Calculated properties

1. a-InGaZnO4 (cooling rate 3 K/ps), Ga atom (bonded to 4 O at 1.82 to 1.90 Å), melt-quench model no. 3, without defects: r2SCAN with semicore states (remark: such values missed their lab check; a learned potential made the glass) ⁷¹Ga NMR quadrupolar coupling parameter C_Q 20.4 MHz